Calculated properties

dissociation of adsorbed RhF₆ into adsorbed RhF₅ and F on CO-precovered Rh(111) (7.9 CO per nm²), 1.01 nm² surface supercell; optB88-vdW//rev-vdW-DF2 (remark: the same calculation in rev-vdW-DF2 missed its lab check on clean surfaces' barriers); forward activation barrier from the adsorbed reactant: 0.72 eV
the reaction Si2Cl6* → SiCl2SiCl3* + Cl* on Co/Si-terminated CoSi(100) precovered with 2.6 Me-amd per nm², 1.56 nm² cell, Me-amd: N,N'-dimethylacetamidinate; harmonic transition-state theory on optB88-vdW//rev-vdW-DF2 (remark: the same calculation in rev-vdW-DF2 missed its lab check on clean surfaces' barriers; the saddle has no imaginary mode on a rigid slab; may be too fast, as any rise to the separated fragments isn't counted); log10 of the forward rate constant in s⁻¹ at 200 °C: 11.8; log10 of the forward rate constant in s⁻¹ at 300 °C: 12.0; log10 of the forward rate constant in s⁻¹ at 400 °C: 12.1; log10 of the reactive sticking probability at 300 °C, assuming no blocking by the layer: 0.0